DFT results

MoO2 adsorbed on Mo(110) / optB88-vdW//rev-vdW-DF2 (remark: the same calculation in rev-vdW-DF2 missed its lab check on binding energies; some starts fell apart, so it may be short-lived) / harmonic free energy of adsorption at 10 Pa (200 °C) -4.83 eV / harmonic free energy of adsorption at 10 Pa (300 °C) -4.54 eV / harmonic free energy of adsorption at 10 Pa (400 °C) -4.25 eV
c-C(CHCH₂)CHCHCHCHCH/Ru(101̄1) / r²SCAN+rVV10//rev-vdW-DF2 (remark: the same calculation in rev-vdW-DF2 missed its lab check on binding energies) / harmonic free energy of adsorption at 10 Pa (200 °C) -3.11 eV / harmonic free energy of adsorption at 10 Pa (300 °C) -2.79 eV / harmonic free energy of adsorption at 10 Pa (400 °C) -2.47 eV
SiH₃OCH(CH₃)₂ adsorbed on Si-terminated TiSi₂(111) (Strukturbericht C54) / r²SCAN+rVV10//rev-vdW-DF2 (remark: the same calculation in rev-vdW-DF2 missed its lab check on binding energies) / harmonic free energy of adsorption at 10 Pa (200 °C) 0.58 eV / harmonic free energy of adsorption at 10 Pa (300 °C) 0.85 eV / harmonic free energy of adsorption at 10 Pa (400 °C) 1.12 eV
surface-bound MoOI₂ on silicon-terminated tetragonal MoSi₂(112) / rev-vdW-DF2 (remark: this method missed its lab check on binding energies; some starts fell apart, so it may be short-lived) / harmonic free energy of adsorption at 10 Pa (200 °C) -3.04 eV / harmonic free energy of adsorption at 10 Pa (300 °C) -2.73 eV / harmonic free energy of adsorption at 10 Pa (400 °C) -2.42 eV